{"compound": "*SiCl3CH3 → *CH3 + *SiCl3 on the Si-terminated (110) facet of Mo3Si", "method": "r2SCAN+rVV10//rev-vdW-DF2", "remark": "not checked against measurements", "reaction energy with each species adsorbed separately [eV]": -0.56}
{"compound": "surface reaction NHN(ads) → N2(ads) + H(ads) on the Mo/N-terminated (001) plane of β-Mo2N", "method": "optB88-vdW//rev-vdW-DF2", "remark": "not checked against measurements", "reaction energy with each species adsorbed separately [eV]": -0.20}
{"compound": "a-Si2N2O (NH2: 1.7 nm⁻², OH: 3.4 nm⁻², NH: 3.4 nm⁻²)", "system": "reaction O-H* + HfCp(NMe2)3 → O-Hf(C5H5)(NMe2)2* + HNMe2 (HfCp(NMe2)3 = (cyclopentadienyl)tris(dimethylamido)hafnium), 1.18 nm² cell", "method": "HSE06-D3(BJ)//r2SCAN+rVV10", "remark": "not checked against measurements; its edge-sharing tetrahedra may be unusually reactive; one patch of a glass that a learned potential made; the slab has a lower form", "reaction energy before product desorption, relative to the separated reactants [eV]": -1.98, "net reaction energy with reactants and products at infinite separation [eV]": -1.71, "product desorption energy [eV]": 0.28}
{"compound": "otherwise hydrogen-covered silicon (001)-(2×1) surface with SB steps in the rebonded configuration", "system": "reaction SiHCl(g) → SiHCl* (addition to dangling bonds; the Si atom bridges the two sites) at the two atoms of the upper terrace's last dimer (bare Si and bare Si), 4.73 nm² cell", "method": "RPBE//r2SCAN+rVV10", "remark": "not checked against measurements", "reaction energy relative to the separated reactants [eV]": -2.65}
{"compound": "F transfer from adsorbed Al(N(CH3)2)3F to the Al-terminated Al3Ti(110) surface to leave adsorbed Al(N(CH3)2)3", "method": "optB88-vdW//rev-vdW-DF2", "remark": "this method puts whole depositions too far uphill", "reaction energy with each species adsorbed separately [eV]": 0.10}
{"compound": "the reaction CCHCH2CC* → CCHCHCC* + H* on Ru(0001)", "method": "r2SCAN+rVV10//rev-vdW-DF2", "remark": "not checked against measurements", "reaction energy with each species adsorbed separately [eV]": -0.29}
{"compound": "the reaction Ti(CH3)2Cl2* + H* → Ti(CH3)Cl2* + CH4* on Al-terminated γ-TiAl(110)", "method": "optB88-vdW//rev-vdW-DF2", "remark": "this method puts whole depositions too far uphill", "reaction energy with each species adsorbed separately [eV]": 0.24}
{"compound": "clean (111) surface of copper", "system": "reaction AlMe2(OiPr) → AlMe2* + OiPr* (AlMe2(OiPr) = isopropoxodimethylaluminium), 0.88 nm² cell", "method": "optB88-vdW//r2SCAN+rVV10", "remark": "not checked against measurements", "reaction energy before product desorption, relative to the separated reactants [eV]": -0.55}
{"compound": "bare W(110)", "system": "reaction aniline → NHPh* + H* (by N-H scission), 1.13 nm² cell", "method": "RPBE//r2SCAN+rVV10", "remark": "not checked against measurements", "ΔE, separated reactants → adsorbed products, annealed surface [eV]": -1.57}
{"compound": "Co(0001) with a terrace F density of 4.8 per nm²", "system": "etch step *CoF + *F → CoF2(g) (the Co is an adatom, and takes F from the terrace), 0.84 nm² cell", "method": "r2SCAN+rVV10", "remark": "not checked against measurements; the initial surface has a lower form", "reaction energy to the adsorbed products, before desorption [eV]": -0.13}
{"compound": "surface reaction AlH3Cl(ads) + RhCl2(ads) → AlH2Cl(ads) + RhHCl2(ads) on Al/Rh-terminated RhAl(110)", "method": "optB88-vdW//rev-vdW-DF2", "remark": "this method puts whole depositions too far uphill", "reaction energy with each species adsorbed separately [eV]": -0.07}
{"compound": "amorphous carbon-doped silicon oxide (SiCOH) with a methyl/Si molar ratio of unity (represented by Si22C22O33H66)", "system": "reaction Si-O + H2 → Si-H + H-O of one molecule with one Si-O bond, at one 1.63 Å bond picked for a low product, with the attacked Si bonded to 3 O and 1 C, and the leaving O to 2 Si at an angle of 135° to the bond", "method": "r2SCAN+rVV10", "remark": "this method missed its lab check on reaction energies; the glass is a bond-switching model", "energy of the product minus that of the free molecule plus the empty glass [eV]": 0.81}
{"compound": "*SiF3I → *SiF2I + *F on C54-TiSi2(111) (Si-terminated)", "method": "RPBE//rev-vdW-DF2", "remark": "not checked against measurements", "reaction energy with each species adsorbed separately [eV]": -0.18}
{"compound": "breakdown of COH already adsorbed on Al/Ir-terminated IrAl(110) into OH* and adsorbed C", "method": "optB88-vdW//rev-vdW-DF2", "remark": "not checked against measurements", "reaction energy with each species adsorbed separately [eV]": 0.27}
{"compound": "the reaction AlCpCl* → AlCl* + (Cp)* on Al/Ni-terminated NiAl(110)", "method": "r2SCAN+rVV10//rev-vdW-DF2", "remark": "this method puts whole depositions too far uphill", "reaction energy with each species adsorbed separately [eV]": -0.03}
{"compound": "clean amorphous Al2O3", "system": "reaction Hf(NMe2)4 → Hf(NMe2)3* + NMe2* (Hf(NMe2)4 = tetrakis(dimethylamido)hafnium) at a full inhibitor layer of (dimethylamino)trimethylsilane (bound by SiMe3(NMe2) → SiC4H12N* + CH3*; 0.9 per nm²), 1.11 nm² cell", "method": "r2SCAN+rVV10", "remark": "not checked against measurements; one patch of a glass that a learned potential made", "reaction energy before product desorption, relative to the separated reactants [eV]": -0.73}
{"compound": "dissociation of adsorbed CHC into C2* and H* on Si-terminated CoSi2(111)", "method": "optB88-vdW//rev-vdW-DF2", "remark": "not checked against measurements", "reaction energy with each species adsorbed separately [eV]": 0.48}
{"compound": "surface reaction CHC_ads → C2_ads + H_ads on single-crystal Rh(211)", "method": "optB88-vdW//rev-vdW-DF2", "remark": "not checked against measurements", "reaction energy with each species adsorbed separately [eV]": 0.44}
{"compound": "surface dissociation step N2H4(ad) → 2 NH2(ad) on molybdenum(321)", "method": "r2SCAN+rVV10//rev-vdW-DF2", "remark": "not checked against measurements", "reaction energy with each species adsorbed separately [eV]": -3.73}
{"compound": "*CH2CHCH2 → *CH2CH + *CH2 on the Si-terminated (111) facet of NiSi2", "method": "r2SCAN+rVV10//rev-vdW-DF2", "remark": "not checked against measurements", "reaction energy with each species adsorbed separately [eV]": 0.80}
{"compound": "amorphous Si3N4", "system": "reaction Si-N + HCl → Si-Cl + H-N of one molecule with one Si-N bond, at one 1.65 Å bond picked as typical, with the attacked Si bonded to 4 N, and the leaving N to 2 Si at an angle of 129° to the bond", "method": "rev-vdW-DF2 on r2SCAN+rVV10 geometries", "remark": "the same calculation in r2SCAN+rVV10 missed its lab check on reaction energies; a learned potential made the glass; other bonds change too; the molecule splits at another bond first; the attacked bond doesn't fully break", "energy of the product minus that of the free molecule plus the empty glass [eV]": 1.74}
{"compound": "amorphous TiO2 with 4.1 OH/nm²", "system": "reaction O-H* + HfCp(OMe)3 → O-Hf(OMe)3* + CpH (HfCp(OMe)3 = (cyclopentadienyl)trimethoxohafnium), 1.46 nm² cell", "method": "HSE06-D3(BJ)//r2SCAN+rVV10", "remark": "not checked against measurements; one patch of a glass that a learned potential made", "reaction energy before product desorption, relative to the separated reactants [eV]": -1.73, "net reaction energy with reactants and products at infinite separation [eV]": -1.36, "product desorption energy [eV]": 0.38}
{"compound": "reaction Ir(MeCp)(chd)* → Ir(MeCp)* + chd* on Ir(211)", "system": "chd: 1,3-cyclohexadiene", "method": "RPBE//rev-vdW-DF2", "remark": "this method puts whole depositions too far uphill", "reaction energy with each species adsorbed separately [eV]": -1.96}
{"compound": "hydroxylated hexagonal La2O3(0001), with 10.0 OH per nm²", "system": "reaction OH* + EtSH → SEt* + H2O (surface group's replacement), 1.20 nm² cell", "method": "r2SCAN+rVV10", "remark": "not checked against measurements; the product isn't quite the equation's", "net reaction energy including product desorption, from separated reactants to separated products [eV]": -0.22, "reaction energy from separated reactants to adsorbed products, before desorption [eV]": -0.85, "E_des of the gaseous product [eV]": 0.63}
{"compound": "methylated a-SiO2 slab modeling SiOCH, bearing 2.8 Si-CH3 groups and 1.4 OH groups per nm²", "system": "reaction O-H* + RuCpEt(CO)2 → O-Ru(C5H5)(CO)2* + C2H6 (RuCpEt(CO)2 = dicarbonyl(cyclopentadienyl)(ethyl)ruthenium), 1.45 nm² cell", "method": "ωB97M-V//r2SCAN+rVV10", "remark": "not checked against measurements; one patch of a glass that a learned potential made; the slab may have a lower form", "reaction energy before product desorption, relative to the separated reactants [eV]": -0.99, "net reaction energy with reactants and products at infinite separation [eV]": -0.64, "product desorption energy [eV]": 0.35}
{"compound": "W native oxide, modeled as a-WO3 with 4.1 OH/nm²", "system": "reaction O-H* + Ru(EtCp)2 → O-Ru(EtCp)* + EtCpH (Ru(EtCp)2 = bis(ethylcyclopentadienyl)ruthenium) at a full inhibitor layer of butylphosphonic acid (bound by BuPO3H2 + OH* → PC4H10O3* + H2O; 1.4 per nm²), less one molecule per cell,, 1.46 nm² cell", "method": "r2SCAN+rVV10", "remark": "not checked against measurements; one patch of a glass that a learned potential made", "reaction energy before product desorption, relative to the separated reactants [eV]": -0.39}
{"compound": "fragmentation of adsorbed CHOH into CH and OH adspecies on Si-terminated t-MoSi2(112)", "method": "rev-vdW-DF2", "remark": "not checked against measurements; the surface itself rearranges", "reaction energy with each species adsorbed separately [eV]": -1.89}
{"compound": "elementary step CH3CCHC(CH3)O* → CH3CCHC(CH2)O* + H* at the Co/Si-terminated (100) surface of CoSi", "method": "r2SCAN+rVV10//rev-vdW-DF2", "remark": "not checked against measurements; the slab's lower magnetic state isn't used", "reaction energy with each species adsorbed separately [eV]": 0.33}
{"compound": "otherwise Cl-covered Si(001) with a (2×1) reconstruction", "system": "reaction Cl* + H* → HCl(g) (recombinative desorption) at the two atoms of one dimer (Si-Cl and Ge-H), 2.36 nm² cell", "method": "ωB97M-V//r2SCAN+rVV10", "remark": "not checked against measurements", "energy of reaction to the separated products [eV]": 2.74, "reaction energy to the adsorbed products, before desorption [eV]": 2.09, "E_des of the gaseous product [eV]": 0.65}
{"compound": "elementary step CH3CH2CH2CH3* → CH3CH2CH2CH2* + H* at the Ni/Si-terminated (111) surface of NiSi", "method": "rev-vdW-DF2", "remark": "not checked against measurements", "reaction energy with each species adsorbed separately [eV]": -0.86}
{"compound": "CH3CH(CH3)NCHCHNC(CH2)CH3* ⟶ CH3CH(CH3)NCHCNC(CH2)CH3* + H* at the Ni-terminated (100) facet of δ-phase Ni2Si (lattice constants b < a < c)", "method": "optB88-vdW//rev-vdW-DF2", "remark": "not checked against measurements", "reaction energy with each species adsorbed separately [eV]": 0.20}
{"compound": "bare monoclinic HfO2(001)", "system": "etch step HF(g) → F (on 2 Hf) + H (on 1 O) (HF splitting its H-F bond, starting over Hf and O), 1.06 nm² cell", "method": "HSE06-D3(BJ)//r2SCAN+rVV10", "remark": "not checked against measurements; the surface is metastable, as it has a lower form", "reaction energy from the separated reactants to the product [eV]": -1.70}